{"formula": "KBa4GaAs2Te3", "sg": "P21/c", "case": "(102) surface", "xc": "r2SCAN+rVV10", "surface energy γ [J/m²]": 0.41}